Simulation summary

LaTaN2O (space group Pmc21) was studied in GGA-PBEsol, where its lowest zone-center optical phonon frequency (negative if imaginary) equals 74.89 cm-1.

Zn₂AgBa (space group R3m, #160) was studied in PET-OMAD-S (machine-learned potential), where its lowest zone-center optical phonon frequency (negative if imaginary) equals 47.99 cm-1.

Zn₂IrSr (space group P6₃/mmc, #194) was studied in GGA-PBEsol, where its lowest zone-center optical phonon frequency (negative if imaginary) equals 35.31 cm-1.

Zn₃AuMg₄ (space group R-3m, #166) was studied in GGA-PBEsol, where its lowest zone-center optical phonon frequency (negative if imaginary) equals 55.33 cm-1.

RuSrGe₃ (space group I4mm, #107) was studied in GGA-PBEsol, where its lowest zone-center optical phonon frequency (negative if imaginary) equals 102.2 cm-1.

HgCd₄S₃Se₂ (space group R3m, #160) was studied in GGA-PBEsol, where its lowest zone-center optical phonon frequency (negative if imaginary) equals 21.09 cm-1.

Within GGA-PBEsol, AgLaO (space group P4/nmm, #129) is found to have a lowest zone-center optical phonon frequency (negative if imaginary) of 45.22 cm-1.

Within PET-MAD-S 1.6 (machine-learned potential), SnGa₂Pt₇ (space group I4/mmm, #139) is found to have a lowest zone-center optical phonon frequency (negative if imaginary) of 51.77 cm-1.

Within LDA, Sn₂Ge₃C (space group Imm2, #44) is found to have a lowest zone-center optical phonon frequency (negative if imaginary) of 47.93 cm-1.

Within PET-OMat-S (machine-learned potential), LaNi2GeN (space group Cmcm) is found to have a lowest zone-center optical phonon frequency (negative if imaginary) of 96.56 cm-1.

Within PET-MAD-S 1.6+D3(BJ) (machine-learned potential), Cs₃H₂F (space group Immm, #71) is found to have a lowest zone-center optical phonon frequency (negative if imaginary) of 42.87 cm-1.

Within PET-MAD-S 1.6 (machine-learned potential), InY₃Mg₂ (space group P-3m1, #164) is found to have a lowest zone-center optical phonon frequency (negative if imaginary) of 75.69 cm-1.

Within MACE-MPA-0 (machine-learned potential), Fe5Zn (space group Cmmm) is found to have a lowest zone-center optical phonon frequency (negative if imaginary) of 96.49 cm-1.

Within GGA-PBEsol, In₃ScY₂Se₆ (space group C2/m, #12) is found to have a lowest zone-center optical phonon frequency (negative if imaginary) of 38.40 cm-1.

VNi8 (space group I4/mmm) was studied in MACE-MPA-0 (machine-learned potential), where its lowest zone-center optical phonon frequency (negative if imaginary) equals 154.2 cm-1.

ZnHf₄Mg (space group P4/mmm, #123) was studied in GGA-PBEsol, where its lowest zone-center optical phonon frequency (negative if imaginary) equals 59.67 cm-1.

AlCa₂Si (space group Amm2, #38) was studied in LDA, where its lowest zone-center optical phonon frequency (negative if imaginary) equals 152.5 cm-1.

VMoC₂ (space group P-3m1, #164) was studied in LDA, where its lowest zone-center optical phonon frequency (negative if imaginary) equals 202.8 cm-1.

Pt₄La₃Ge₂ (space group C2/m, #12) was studied in GGA-PBEsol, where its lowest zone-center optical phonon frequency (negative if imaginary) equals 45.11 cm-1.

WPt2Ni (space group I4/mmm) was studied in MACE-MPA-0 (machine-learned potential), where its lowest zone-center optical phonon frequency (negative if imaginary) equals 120.4 cm-1.

MgAgP (space group F-43m) was studied in PET-OMat-S (machine-learned potential), where its lowest zone-center optical phonon frequency (negative if imaginary) equals 123.2 cm-1.

CuRh₃ (space group P-6m2, #187) was studied in GGA-PBEsol, where its lowest zone-center optical phonon frequency (negative if imaginary) equals 93.12 cm-1.

Within GGA-PBEsol, Hf₃Co₂Si₄ (space group C2/m, #12) is found to have a lowest zone-center optical phonon frequency (negative if imaginary) of 78.79 cm-1.

Sn₂InCu (space group P4/mmm, #123) was studied in GGA-PBEsol, where its lowest zone-center optical phonon frequency (negative if imaginary) equals 24.85 cm-1.